Simulation summary

orthorhombic SnHf₂SiO₈ [Cmmm, #65] / TM / hole mass (harmonic mean over directions): 1.829 m_e
monoclinic In₂PbI₄ [C2/m, #12] / GGA-PBEsol / hole mass (harmonic mean over directions): 0.754 m_e